First-principles data

Task: estimate the r2SCAN on HSE06 geometries result for a tantalum dopant on a silicon site in β-silicon nitride (P6$_{3}$/m, hexagonal) (charge 0, spin 1/2, about Cs symmetry, nucleus: N with 2 Si at 1.72 Å and 1 Ta at 2.01 Å, 2.01 Å from the atom with the most spin).
Answer: quadrupolar coupling constant C$_{Q}$ for nitrogen-14 -1.57 MHz and Voronoi spin population of the atom 0.050 electrons